Q: What does r2SCAN+rVV10 + SOC give for a vacancy of B beside O on N's site in free-standing monolayer h-BN (remark: an unsure charge correction; such values missed their lab check)?
A: The double acceptor level (1−/2−) above E_v is 5.79 eV and the CTL (-1/-2) w.r.t. vacuum is -0.26 eV.

Task: estimate the HSE06 + a hydrogenic model with r2SCAN's band mass result for Te on As's site in Al2SbAs (space group P-4m2) (an ordered alloy) (remark: spin-orbit coupling matters here, and is left out; this method missed its lab check).
Answer: donor level (1+/0) above E_v 1.32 eV and donor level (1+/0) below E_c 0.02 eV

Task: estimate the r²SCAN result for Nb on Ge's site in rutile GeO2 (space group P42/mnm) (net spin 0 μB at charge +1 and 1 μB at charge 0) (remark: this method missed its lab check).
Answer: donor level (1+/0) above E_v 2.11 eV and donor level (1+/0) below E_c 0.39 eV

Task: estimate the DD-RSH-CAM result for a tungsten interstitial defect (W_i) in triclinic Ge4SSe3 (space group P-1, No. 2) (ordered alloy) (remark: a lower state may be missing; spin-orbit coupling matters here, and is left out; less sure for a partly filled d or f shell; a charge may not be stable; this method missed its lab check).
Answer: donor level (1+/0) above E_v 0.68 eV, donor level (1+/0) below E_c 0.73 eV, triple acceptor level (2−/3−) above E_v 1.41 eV and triple acceptor level (2−/3−) below E_c 0.00 eV

Task: estimate the PBEsol on r2SCAN geometries result for an extra Rh atom in PSG with P:Si = 1:8 (cell average, taking the minimum-energy configuration from each cell) (remark: not checked against measurements; the glass is a bond-switching model).
Answer: double donor level (2+/1+) above E_v 0.99 eV, donor level (1+/0) above E_v 2.05 eV and acceptor level (0/1−) above E_v 3.25 eV

Q: What does HISS give for a vacancy–strontium defect pair (Va_O–Sr_Hf) in monoclinic hafnium(IV) oxide (O site in a shell of 3 Hf, mean radius 2.08 Å, charge states +2 and +1 with net moments of 0 μB and 1 μB respectively, the +2 state being metastable) (remark: may be a broken-symmetry spin state; one charge is never the lowest (negative U); the host itself traps this carrier about as well; this method missed its lab check)?
A: The double donor level (2+/1+) above E_v is 0.77 eV and the double donor level (2+/1+) below E_c is 5.81 eV.

Q: What does G0W0@r2SCAN + r2SCAN relaxation energies give for gadolinium incorporated on the cerium sublattice (Gd_Ce) in ceria (ceric oxide) (remark: r2SCAN misplaces the host's 4f levels; the host's gap may be too narrow; the carriers probably lie mostly on the host's atoms; not converged with the cell's size; not checked against measurements)?
A: The double donor level (2+/1+) above E_v is 0.47 eV.

Q: What does r²SCAN give for a hydrogen–fluorine defect pair (H_i–F_O) in hafnium zirconate (space group Pc, No. 7) (O position, neighbour shell 1 Hf + 2 Zr averaging 2.11 Å, spin moment 0 μB at q = 0, 1 μB at q = -1) (remark: one charge is never the lowest (negative U); this method missed its lab check)?
A: The acceptor level (0/1−) above E_v is 4.33 eV and the acceptor level (0/1−) below E_c is 0.13 eV.

Q: What does G0W0@r2SCAN + r2SCAN relaxation energies give for Ir on Ti's site in cubic SrTiO3 (space group Pm-3m) (remark: spin-orbit coupling matters here, and is left out; less sure for a partly filled d or f shell; a charge may not be stable; the host's gap is unsure; not converged with the cell's size; not checked against measurements)?
A: The acceptor level (0/1−) above E_v is 1.79 eV.

Q: What does r2SCAN+rVV10 give for substitutional In on the S site in freestanding 1T-HfS2 monolayer (remark: such values missed their lab check)?
A: The double donor level (2+/1+) above E_v is 0.92 eV, the double donor level (2+/1+) below E_c is 0.71 eV and the CTL (+2/+1) w.r.t. vacuum is -5.79 eV.

Task: estimate the HISS result for a hydrogen–vacancy defect pair (H_i–Va_In) in monoclinic indium gallium zinc oxide (space group P2/m, No. 10) (ordered-cation cell, In site, coordination number 6 (O), d_avg = 2.19 Å, M = 1 μB (q = +1), M = 0 μB (q = 0)) (remark: one charge is never the lowest (negative U); this method missed its lab check).
Answer: donor level (1+/0) above E_v 1.99 eV and donor level (1+/0) below E_c 2.05 eV

Task: estimate the HSE06 on r2SCAN geometries result for indium interstitial in hydrogenated SiCN glass, 21 at.% hydrogen (cell average, taking the minimum-energy configuration from each cell) (remark: not checked against measurements; the glass is a bond-switching model; the guest binds to a flaw of the glass in some cells).
Answer: transition level (3+/1+) above E_v 0.69 eV

Task: estimate the r2SCAN with HSE06 band edges result for chromium incorporated on the zinc sublattice (Cr_Zn) in orthorhombic MgO2Zn (space group Pmc2_1, No. 26) (ordered alloy) (remark: less sure for a partly filled d or f shell; the host's gap may be too narrow; this method missed its lab check).
Answer: donor level (1+/0) above E_v 3.54 eV and donor level (1+/0) below E_c 0.32 eV

Task: estimate the r²SCAN result for Ge on Si's site next to interstitial N in diamond cubic Si (space group Fd-3m) (net spin 1 μB at charge 0 and 0 μB at charge -1, in a metastable form at charge 0) (remark: this method missed its lab check).
Answer: acceptor level (0/1−) above E_v 0.14 eV and acceptor level (0/1−) below E_c 0.63 eV

Task: estimate the r2SCAN with HSE06 band edges result for a phosphorus interstitial defect (P_i) in rhombohedral lanthanum aluminium oxide (remark: a lower state may be missing; r2SCAN misplaces the host's 4f levels; an unsure finite-size correction; the host's gap may be too narrow).
Answer: transition level (5+/3+) above E_v 2.00 eV and transition level (5+/3+) below E_c 3.32 eV

Q: What does DD-r2SCAN give for N on O's site next to Zr on Si's site in α-quartz SiO2 (space group P3221) (in its lowest form at each charge) (remark: the pair may not be bound; not checked against measurements)?
A: The donor level (1+/0) above E_v is 3.24 eV.